DFT (r2SCAN) run on YCoSn3 (Cmmm, no. 65) finished: heat of formation = -0.32 eV/atom
r2SCAN+rVV10 run on K4La3UTe8 (R-3m) finished: heat of formation = -1.62 eV/atom
DFT (r2SCAN) run on SrY2S4 (Pnma, no. 62) finished: average Sr Bader charge = 1.56 e, average Y Bader charge = 2.04 e, average S Bader charge = -1.41 e
r2SCAN+U run on La2CoGeO6 (R-3, no. 148) finished: hull distance = 0.0 meV atom⁻¹, density = 7.03 g/cm^3
hybrid DFT (HSE06) run on C12H34Cl2N2O2 (P-1, no. 2) finished: calculated E_gap = 7.04 eV
r2SCAN+U shifted to the HSE06 gap run on UV2O6 (P42/mnm) finished: long-wavelength limit of the optical refractive index n_∞ = 2.56, ε_inf = 6.58, index of refraction n for 589 nm light = 2.89, birefringence in the long-wavelength limit = 0.098, birefringence (λ = 589 nm) = 0.448, E_onset (direct absorption, α = 1/μm) = 1.89 eV
DFT (r2SCAN) run on ScIn2F5 (C2/c, no. 15) finished: electron effective mass along the b axis = 0.40 m₀, electron effective mass at 3° from the normal to the bc plane = 0.58 m₀, electron effective mass at 3° from the c axis = 0.81 m₀
DFT (r2SCAN) run on LaAg2Al (Pnma, no. 62) finished: ratio of absorption cross-section to particle volume for a small sphere suspended in water at wavelengths of 400 to 700 nm = 20 μm²/μm³, ratio of absorption cross-section to particle volume for a small sphere suspended in water at wavelengths of 700 to 1350 nm = 4.5 μm²/μm³